DFT results

We ran r2SCAN on a bromine substitutional (Br_Si) in Si (charge state +2, 1 unpaired electron) and found that its minimum bromine–silicon separation r_min is 2.60 Å and its bromine–silicon separation for the 2nd through 4th closest neighboring silicon atoms is 2.76 Å.